Simulation summary

SnBe4S4 in I4_1md | r2SCAN+rVV10 | calculated band gap: 0.0 eV
ZnBa3P3 in Cmce, spin polarisation off | r2SCAN | calculated band gap: 0.0 eV
Sc4FeMn3Cu4Lu4O20 in Pm | r2SCAN+U | calculated band gap: 1.2 eV
CO2 in P4_2/mnm | HSE06 | calculated band gap: 8.4 eV
MnAlB in C2/m | r2SCAN | calculated band gap: 0.0 eV
Cu4Rb3F12 in Im-3m | PBEsol | calculated band gap: 0.0 eV
PCl5 in P4/nmm | HSE06 | calculated band gap: 3.7 eV
SnLiBr3 in R3c | HSE06 | calculated band gap: 3.8 eV
Ru4SrO12 in Im-3 | r2SCAN | calculated band gap: 0.0 eV
Ir2BiO7 in P4_122 | r2SCAN+rVV10 | calculated band gap: 0.0 eV
ordered ZnTe0.5S0.5 in Cm | HSE06 | calculated band gap: 2.1 eV [experiment: ZnTe0.5S0.5 (alloy): band gap 2.36 eV]
Pb5SnO8 in P21212 | r2SCAN+rVV10 | calculated band gap: 1.8 eV
Ga2TeSe2 in I4_1md | HSE06 | calculated band gap: 2.5 eV
ordered ScSn0.5Ge0.5 in Imma | r2SCAN | calculated band gap: 0.0 eV
NiSbAs in Pbca | HSE06 | calculated band gap: 0.0 eV
KMnAs in P4/nmm | HSE06 | calculated band gap: 1.9 eV